Simulation summary

Crystal  Space group  Method  Magnetization M [μB per atom]
Al4GeC2  P-3m1, trigonal  r²SCAN  0.00